We ran ωB97M-V/SMD//B3LYP-D4 on aqueous-phase scission of the silicon–germanium bond in SiH(GeH3)F-GeH3 (a molecular model for SiGe) by HF (3 further explicit waters, etchant at 1 mol/L, associative path) (remark: this method missed its lab check) and found that its electronic energy of TS3 (H transfer) relative to the separated reactants is 15.6 kJ mol⁻¹.
We ran ωB97M-V/SMD//B3LYP-D4 on the breaking of the Ge-O bond in a cluster model of GeO2, Ge(OH)3-OGe(OH)3, on reaction with HF2⁻ in the aqueous phase (6 further explicit waters, etchant at 1 mol/L, associative path) (remark: this method missed its lab check; the vibrations don't confirm a saddle) and found that its electronic energy change from the separated reactants to transition state 3 (Ge-O bond dissociation) is -65.2 kJ mol⁻¹.
When the aqueous cleavage of the Si-O bond of Si(OH)2-O in the ring Si(OH)2O(SiH2O)4 (a cluster model of SiO2) by two HF (3 further explicit waters, etchant at 1 mol/L, its parts already together, associative path) is calculated with ωB97M-V/SMD//B3LYP-D4 (remark: this method missed its lab check; a structure keeps a stray imaginary mode), the electronic energy change from the separated reactants to transition state 3 (Si-O bond dissociation) is -28.7 kJ mol⁻¹.